DFT results

When Ga-site Al (Al_Ga) (site 2 of 2) in scandium gallium nitride ScGaN2 (Cm) (1-in-8 replacement) is calculated with PBEsol, the computed maximum gap around the Fermi energy is 1.893 eV and the computed energy gap between occupied and unoccupied states is 1.893 eV.
When Ga-site Sn (Sn_Ga) (4-fold site) in intermetallic KGa3 (F222) (1-in-18 replacement) is calculated with PBEsol, the ΔE_sub is 0.55 eV.
When RbHI2 (I4/mcm) is calculated with HSE06, the elastic stiffness coefficient c44 is 3.22 GPa, the ν (Hill average) is 0.276, the polycrystalline P-wave velocity is 1.981 km/s, the shear sound speed (polycrystalline) is 1.102 km/s and the Debye temperature from elastic wave velocities is 107.3 K.
When a neutral Si-on-Ni antisite (Si_Ni) in tantalum nickel silicide TaNiSi (Pnma) (pure-element reservoirs, 24-atom supercell) is calculated with LDA (remark: doubtful: it includes the strain energy of another functional's geometry), the E_f is 1.06 eV.
We ran r2SCAN on AgAuInAlTe4 (C2) and found that its cell volume per atom is 32.0 A^3/atom.
When a (1 0 1)-oriented α-CuAlBr4 surface (film 15.0 angstroms in thickness) is calculated with PBEsol, the ionisation energy is 5.64 eV.
We ran r²SCAN+D3(BJ)-ATM on Y2Ru2BSi2 (C2/m) and found that its mean density of states in a window of roughly ±0.4 eV centred on EF is 0.391 states/eV per atom.
When La2Zn2AsSbO2 (P4mm) is calculated with SevenNet-0 (machine-learned potential), the formation energy from the elements is -1.84 eV/atom.
We ran r2SCAN on Pt-site Ag (Ag_Pt) in manganese platinum germanide MnPtGe (P-6m2) (1-in-12 replacement) and found that its cell parameter a is 4.278 Å, its c-axis length is 2.945 Å, its mean dopant-site bond length (CN = 3) is 2.525 Å and its volumetric strain based on volume per atom is 0.586 %.
When O-site F (F_O) (4-fold site) in strontium nickel vanadium oxide SrNi2V2O8 (R-3) (1-in-32 replacement) is calculated with HSE06 (remark: doubtful), the computed maximum gap around the Fermi energy is 2.354 eV, the computed energy gap between occupied and unoccupied states is 2.354 eV, the cell spin magnetic moment is 1 μB and the largest single-site spin moment (m_max) is 1.698 μB.
When a sheet of lithium osmium chloride Li2OsCl6 (R-3) (thickness 1 layer) is calculated with r²SCAN+SOC, the largest single-site spin moment (m_max) is 1.420 μB and the maximum on-site orbital magnetic moment (absolute value) is 0.476 μB.
When Ba2CaCu2ZnO6 (P4/mmm) is calculated with HSE12s, the computed band gap is 0.00 eV.
When a sheet of ScSiSe3 (R-3) (thickness 1 layer) is calculated with HSE06+D3(BJ), the computed band gap is 2.18 eV.
We ran HSE06 on the (110) surface of YScCu (I4mm) (11.7 Å film) and found that its computed band gap is 0.00 eV.
We ran vdW-DF3-opt2 on Zr-site Ta (Ta_Zr) in zirconium platinum silicide Zr4PtSi (P4/mcc) (12.5% Ta substitution) and found that its mean density of states in a window of roughly ±0.4 eV centred on EF is 0.921 states/eV per atom.
When the (100) surface of CrAsTe (Pca21) (9.4 Å film) is calculated with HSE12, the ionisation energy is 5.41 eV.
When intermetallic CuInSn (P4/nmm) is calculated with HSE06, the computed band gap is 0.00 eV.
When the titanium molybdenum carbide TiMoC (I41md) is calculated with r²SCAN+SOC, the formation energy from the elements is -0.47 eV/atom.
When Mg3Cd2BeS3Te3 (Cm) is calculated with PBEsol, the electron effective mass is 0.19 m₀.
When the titanium molybdenum sulfide TiMo2S6 (Cm) is calculated with HSE06+D3(BJ) (remark: doubtful), the computed band gap is 0.40 eV.
We ran LDA on Cd2Sn4Zn2O7N (Cm) (middle pair) and found that its computed maximum gap around the Fermi energy is 0.519 eV and its computed energy gap between occupied and unoccupied states is 0.519 eV.
When Ta4GaB (P4/mcc) is calculated with LDA, the computed band gap is 0.00 eV.
When S-site Au (Au_S) (site 1 of 3) in hafnium sulfide HfS3 (P21/m) (1-in-24 replacement) is calculated with HSE06+D3(BJ), the computed energy gap between occupied and unoccupied states is 0.000 eV.
We ran MS-B86bl on the (1 1 0) face of cobalt platinum silicide CoPtSi (F-43m) (film 9.6 angstroms in thickness) and found that its mean density of states in a window of roughly ±0.2 eV centred on EF is 0.551 states/eV per atom.
When intermetallic IrRh2Pt (P4/mmm) is calculated with r2SCAN, the formation energy from the elements is -0.05 eV/atom.
We ran PBEsol on a (11-20)-oriented Mn2Co2SiGe surface (P-6m2) (film 6.0 angstroms in thickness) and found that its total magnetic moment per atom is 1.09 μB per atom.
When Ti substituting for Ta in TaRhAl2 (P4/mmm) (1 in 8) is calculated with MS0 (remark: doubtful: it includes the strain energy of another functional's geometry), the ΔE_sub is -0.52 eV.
When Ta-site Pb (Pb_Ta) in monoclinic LaTaO4 (25% Pb substitution) is calculated with rMS-RPBEl, the cell spin magnetic moment is 0.999 μB and the largest single-site spin moment (m_max) is 0.392 μB.
When a (1 1 0)-oriented intermetallic MgNi2Al surface (Fm-3m) (film 4.1 angstroms in thickness) is calculated with LDA, the mean density of states in a window of roughly ±0.2 eV centred on EF is 0.603 states/eV per atom.
We ran PBEsol on N-site C (C_N) in calcium magnesium nitride Ca3MgN (Pm-3m) (1-in-7 replacement) and found that its mean density of states in a window of roughly ±0.4 eV centred on EF is 0.720 states/eV per atom.
We ran HSE06 on a (0001)-oriented intermetallic Ag3ZnIn3 surface (P63/mmc) (film 4.5 angstroms in thickness) (remark: doubtful: it includes the strain energy of another functional's geometry) and found that its E_surf is 0.67 J/m2.
When As substituting for Si in Cu2ZnSiSe4 (Pmn21) (1 in 4) is calculated with PET-OMat-S (machine-learned potential), the ΔE_sub is 1.38 eV.